compound & space group & case & functional & remark & A$_{iso}$(⁶⁹Ga) [MHz] & axial hyperfine coupling constant b of ⁶⁹Ga (with A∥ = a + 2b) [MHz] \\
\hline
gallium mononitride (GaN) & - & lithium-germanium pair (Li$_{Ga}$–Ge$_{Ga}$), charge 0, spin 1/2, about Cs symmetry, nucleus: Ga with 4 N at 1.94 to 1.96 Å, 4.36 Å from the atom with the most spin, mean of 2 alike & DD-PBE0 on HSE06 geometries & the isotropic part lacks core polarization & -6.54 & 0.89 \\
β-Ga2O3 & C2/m & F on O's site next to Fe on Ga's site, charge 0, spin 2, on the O site with 3 Ga at a mean 1.91 Å and the Ga site with 6 O at a mean 2.00 Å, about C1 symmetry, nucleus: Ga with 4 O at 1.82 to 1.87 Å, 3.3 Å from the atom with the most spin & DD-PBE0 on HSE06 geometries & the isotropic part lacks core polarization & 7.40 & 0.61 \\